Simulation summary

As-site-doped InAs (F-43m) with 2.8×10²⁰ Te atoms per cm³ (1.56% of that sublattice), periodic array of neutral dopants, at the undoped r2SCAN+rVV10 lattice, no spin-orbit coupling / LAK on r2SCAN geometries (remark: the same calculation in HSE06 missed its lab check) / calculated change in the band gap (undoped host with as many electrons in jellium): -0.004 eV
Al(N(CH3)2)(CH3)2 adsorbed on Al-terminated γ-TiAl(110) / rev-vdW-DF2 (remark: this method missed its lab check; some starts fell apart, so it may be short-lived) / adsorption energy (negative if bound): -1.75 eV / formation energy (against Al(s), CH4(g), NH3(g) and H2(g)): 1.09 eV
gas-phase dissociation W(iPr)Cl5⁺ (rearranged) → W(iPr)Cl4 + Cl⁺ / ωB97M-V//ωB97X-D3(BJ) (remark: not checked against measurements) / dissociation energy at 0 K: 7.80 eV
3C-silicon carbide, vanadium substituting for C / DD-RSH-CAM (remark: this method missed its lab check on levels) / zero phonon line (hole capture at charge +1): 1.40 eV / relaxation energy (hole capture at charge +1): 0.45 eV / mean phonon energy (hole capture at charge +1): 63 meV / lower bound on the Huang Rhys factor (hole capture at charge +1): 7.1 / classical barrier to nonradiative capture (hole capture at charge +1): 0.50 eV / emission peak if radiative (hole capture at charge +1): 0.95 eV
HfI4/β-Mo2N(001) (clean surface), coverage 0.69 per nm², intact / rev-vdW-DF2 (remark: the surface is metastable, as it has a lower form) / shortest bond from adsorbate Hf to surface Mo: 2.91 Å
clean W(110) surface, trimethylaluminium adsorbed on a full inhibitor layer of butanethiol (bound by BuSH → C4H9* + S* + ½ H2; 2.7 per nm²), 1.48 nm² cell / rev-vdW-DF2//r2SCAN+rVV10 (remark: not checked against measurements) / molecular adsorption energy (negative if bound): -0.84 eV
TiCl4 on P-dimer-terminated InP(100)-(2×2) with an H coverage of one per dimer, coverage 0.72 per nm², intact / r2SCAN+rVV10 / net Bader charge on the adsorbate: -0.36 e / vacuum level shift on adsorption: 0.59 eV
RuAl (space group Pm-3m), step along [1-10] on the (110) surface, unreconstructed, one layer high, from the vicinal (5 5 -1) surface with terraces 14.9 Å wide, second lowest-energy edge termination in PBEsol at midway chemical potentials, whose least coordinated atom is Ru with 7 neighbours, with 0.5 fewer Al atoms per period than the crystal and its terraces would have / RPBE on rescaled PBEsol geometries (remark: the same calculation in r2SCAN+rVV10 missed its lab check) / step formation energy per period (chemical potentials midway between the pure elements' limits): 1417 meV / step formation energy per length (chemical potentials midway between the pure elements' limits): 331.7 meV/Å / step formation energy per period (Ru-rich, at pure Ru's chemical potential): 1102 meV / step formation energy per period (Al-rich, at pure Al's chemical potential): 1732 meV
the reaction CH3NCH2* → CH3NCH* + H* on Si-terminated TiSi(210) (axes b < c < a) / harmonic transition-state theory on optB88-vdW//rev-vdW-DF2 (remark: the same calculation in rev-vdW-DF2 missed its lab check on barriers) / log10 of the forward rate constant in s⁻¹ (200 °C): 6.1 / log10 of the forward rate constant in s⁻¹ (300 °C): 7.4 / log10 of the forward rate constant in s⁻¹ (400 °C): 8.2 / log10 of the backward rate constant in s⁻¹ (300 °C, per site at unit coverages): 8.1 / log10 of the reaction probability per collision from the gas (300 °C): 0.0
Si(100)-(2×1), with one H on each dimer atom, reaction Si-H* + MoOF4 → Si-F* + MoHOF3, 1.18 nm² cell, gas at 10 Pa / transition-state theory on rev-vdW-DF2//r2SCAN+rVV10 (remark: this method missed its lab check on sticking probabilities; an electron probably moves on adsorption) / log10 of the net rate per site in s⁻¹, ignoring competing reactions (150 °C): -5.3 / log10 of the net rate per site in s⁻¹, ignoring competing reactions (250 °C): -4.2 / log10 of the net rate per site in s⁻¹, ignoring competing reactions (350 °C): -3.5 / log10 of the net rate per site in s⁻¹, ignoring competing reactions (450 °C): -2.9
single Ag dopant replacing a host atom 2.2 Å under the Ta(110) surface / BEEF-vdW on rescaled rev-vdW-DF2 geometries (remark: the same calculation in rev-vdW-DF2 missed its lab check on pure metals) / substitution energy (Ag taken from solid Ag, Ta returned to solid Ta): 1.44 eV / segregation energy (from the like site 4.6 Å deep, negative if this site is favored): 0.54 eV
ordered Ge0.25Si0.75 (space group P-4m2, No. 115), Ti at an interstitial site, an ordered alloy / DFT (r2SCAN) (remark: may be far off, from a poor partition) / Bader charge of the Ti atom (defect charge +2): 1.21 e / Bader charge of the Ti atom (defect charge +1): 1.12 e / Bader charge of the Ti atom (defect charge 0): 1.08 e
gas-phase dissociative ionization e⁻ + SiH2(OSiMe3) → SiH(OSiMe3) + H⁺ + 2 e⁻ / PBE0-D3(BJ)//ωB97X-D3(BJ) (remark: not checked against measurements) / thermochemical threshold energy at 0 K: 16.14 eV
amorphous Al2O3 with 7.2 OH per nm², reaction O-H* + MoF6 → O-MoF5* + HF at a full inhibitor layer of ethanol (bound by EtOH + OH* → C2H5O* + H2O; 5.4 per nm²), less one molecule per cell,, 1.11 nm² cell, gas at 10 Pa / transition-state theory on rev-vdW-DF2//r2SCAN+rVV10 (remark: not checked against measurements; one patch of a glass that a learned potential made; the slab has a lower form; with estimated vibrations) / log10 of the net rate per site in s⁻¹, ignoring competing reactions (250 °C): -8.0 / log10 of the net rate per site in s⁻¹, ignoring competing reactions (400 °C): -6.5 / log10 of the net rate per site in s⁻¹, ignoring competing reactions (550 °C): -5.5
amorphous Si4O5N2 network, reaction Si-O + HF → Si-F + H-O of one molecule with one Si-O bond, at one 1.65 Å bond picked for a low product, with the attacked Si bonded to 2 O and 2 N, and the leaving O to 2 Si at an angle of 91° to the bond, before the molecule comes / r2SCAN+rVV10 (remark: a learned potential made the glass) / Bader charge of the attacked Si: 3.13 e / Bader charge of the leaving O: -1.62 e
reduced-density amorphous InGaZnO4 (ρ = 5.24 g cm⁻³), O atom (bonded to 2 Ga and 1 Zn; 2.85 Å from the defect) at an O vacancy holding two H (charge 0; as two H on metals; the missing O was bonded to 2 In and 2 Zn; nearest metals In at 1.9 Å, In at 2.2 Å, Zn at 2.3 Å, Zn at 2.3 Å and Ga at 3.4 Å) / DFT (r2SCAN) (remark: such values missed their lab check; a learned potential made the glass) / quadrupole coupling C_Q of ¹⁷O: 4.45 MHz / field-gradient asymmetry η: 0.74